Computed values

[PET-OMat-S (machine-learned potential)] zinc blende gallium nitride (F-43m, #216): ΔE relative to the WZ phase = 3.26 meV atom⁻¹
[PET-OMAD-S (machine-learned potential)] TiSiC2 (R3m, #160) (remark: without LO-TO splitting): maximum zone-center phonon frequency (no LO-TO splitting) = 743 cm-1
[DFT (PBEsol)] HfZr2CN2 (C2/m, #12), +0.5% biaxial strain in the (001) plane: theoretical band gap = 0.00 eV
[DFT (PBEsol)] InGa2AlS6 (R3): atomic volume = 19.0 Å³/atom
[PET-OMAD-S+D3(BJ) (machine-learned potential)] Mg6SnS4Te3 (Immm, #71), +1% biaxial strain in the (001) plane: atomic volume = 21.3 Å³/atom
[r2SCAN meta-GGA] ordered Ta0.5Nb0.5N (Amm2, #38): maximum first-shell bond length around nitrogen = 2.232 angstrom
[DFT (PBEsol)] Hf2N2O (Cmc21): crystallographic density D_x = 6.704 g/cm³, mean nearest-neighbour distance = 1.973 angstrom, lattice parameter along the a axis = 10.88 angstrom, unit-cell parameter b = 6.300 angstrom, unit-cell edge length c = 5.798 angstrom, ⟨d⟩ from the Hf site to its 4 NNs = 2.012 angstrom
[DFT (PBEsol)] hafnium tantalum oxide HfTa3O8 (Cmmm, #65): crystallographic density D_x = 11.54 g/cm³, mean nearest-neighbour distance = 2.138 angstrom, lattice parameter along the a axis = 7.058 angstrom, unit-cell parameter b = 9.868 angstrom, unit-cell edge length c = 3.509 angstrom, ⟨d⟩ from the Ta site to its 4 NNs = 2.138 angstrom
[DFT (PBE)] Ca3TiCBi2 (P-6m2): N(E) within ~0.4 eV of E_F = 0.688 states/eV per atom
[DFT (PBE)] Pb3HgVP4 (P-43m): theoretical band gap = 0.00 eV
[r2SCAN meta-GGA] Cs2NaBiI6 (P4/mmm), P4/mmm order with 33% unlike pairs: total energy with respect to the Fm-3m-ordered phase = 56.89 meV atom⁻¹
[DFT-LDA] SnGeSi2O8 (P2/m, #10), -0.75% biaxial strain in the (001) plane: CBM effective mass = 0.33 m0